Simulation summary

NiSi (Immm) was studied in PBEsol+DMFT, where its largest long-lived d-shell local moment in the paramagnetic state equals 0.029 μ_B, its max. instantaneous d moment equals 0.965 μ_B and its m*/m_band equals 1.117.

Within PBEsol+DMFT, the Ti-Rh-In compound TiRh3In2 (P4/mmm, tetragonal) is found to have a largest long-lived d-shell local moment in the paramagnetic state of 0.074 μ_B, a max. instantaneous d moment of 1.522 μ_B and a m*/m_band of 1.123.

Within PBEsol+DMFT, the hafnium niobium sulfide HfNb3S6 (R-3, rhombohedral) is found to have a largest long-lived d-shell local moment in the paramagnetic state of 0.000 μ_B and a max. instantaneous d moment of 1.655 μ_B.

Within PBEsol+DMFT, Ta3ZrVN5 (P3m1) (on the lattice of Ta3NbVN5) is found to have a largest long-lived d-shell local moment in the paramagnetic state of 0.057 μ_B, a max. instantaneous d moment of 1.684 μ_B and a m*/m_band of 1.026.